Calculated properties

diamond (C) (uniaxial strain ∥ [001]: -0.8%) was studied in PBEsol, where its calculated energy gap equals 3.81 eV. In experiments on unstrained C (diamond, Fd-3m), the band gap is 5.5 eV (298 K).